{"formula": "Cs5PmO4", "sg": "No. 59", "xc": "r2SCAN+rVV10", "energy separation between the two highest valence bands [eV]": 0.07}
{"formula": "C14H15ClN2OPd", "sg": "P-1", "xc": "r2SCAN+rVV10", "energy separation between the two highest valence bands [eV]": 0.05}
{"formula": "Na3Tl2I5", "sg": "No. 166", "xc": "r2SCAN+rVV10", "energy separation between the two highest valence bands [eV]": 0.33}
{"formula": "AgBe4SbO7", "sg": "No. 186", "xc": "r²SCAN", "energy separation between the two highest valence bands [eV]": 0.00}
{"formula": "CsBiGeO4", "sg": "No. 11", "xc": "r²SCAN", "energy separation between the two highest valence bands [eV]": 0.00}
{"formula": "Ba3Si2As4", "sg": "No. 15", "xc": "r2SCAN+rVV10", "energy separation between the two highest valence bands [eV]": 0.06}
{"formula": "Rb3AcTa2O8", "sg": "No. 164", "xc": "r²SCAN", "energy separation between the two highest valence bands [eV]": 0.00}
{"formula": "Ba3Sr3As2P4", "sg": "P-62m", "xc": "r2SCAN+rVV10", "energy separation between the two highest valence bands [eV]": 0.00}
{"formula": "K2SmTbO4", "sg": "No. 10", "xc": "r²SCAN", "energy separation between the two highest valence bands [eV]": 0.00}
{"formula": "CsKI2", "sg": "No. 166", "xc": "r2SCAN+rVV10", "energy separation between the two highest valence bands [eV]": 0.00}
{"formula": "Na3Ag5Br8", "sg": "R-3m", "xc": "r2SCAN+rVV10", "energy separation between the two highest valence bands [eV]": 0.00}
{"formula": "TlBaClF4", "sg": "C2/m", "xc": "r²SCAN", "energy separation between the two highest valence bands [eV]": 0.15}
{"formula": "C15H17N3O2S", "sg": "No. 2", "xc": "r2SCAN+rVV10", "energy separation between the two highest valence bands [eV]": 0.14}
{"formula": "Lu4Hf3O12", "sg": "No. 2", "xc": "r²SCAN", "energy separation between the two highest valence bands [eV]": 0.00}
{"formula": "Ca2Hf3S8", "sg": "No. 12", "xc": "r²SCAN", "energy separation between the two highest valence bands [eV]": 0.03}
{"formula": "AgSbS2", "sg": "No. 13", "xc": "r²SCAN", "energy separation between the two highest valence bands [eV]": 0.00}
{"formula": "LiNbFeSi", "sg": "No. 216", "xc": "r²SCAN", "energy separation between the two highest valence bands [eV]": 0.00}
{"formula": "Pt2HfO6", "sg": "No. 162", "xc": "r²SCAN", "energy separation between the two highest valence bands [eV]": 0.00}
{"formula": "Mg3GaAs3", "sg": "No. 62", "xc": "r²SCAN", "energy separation between the two highest valence bands [eV]": 0.00}
{"formula": "C14H14N2O2S", "sg": "No. 2", "xc": "r2SCAN+rVV10", "energy separation between the two highest valence bands [eV]": 0.03}
{"formula": "Ca(SCN)2·4H2O", "sg": "P3221", "xc": "r2SCAN+rVV10", "energy separation between the two highest valence bands [eV]": 0.00}
{"formula": "Ca6N3H2Br", "sg": "No. 164", "xc": "r²SCAN", "energy separation between the two highest valence bands [eV]": 0.00}
{"formula": "C15H16N2O3", "sg": "No. 2", "xc": "r2SCAN+rVV10", "energy separation between the two highest valence bands [eV]": 0.31}
{"formula": "KAg5S3", "sg": "P-62c", "xc": "r²SCAN", "energy separation between the two highest valence bands [eV]": 0.00}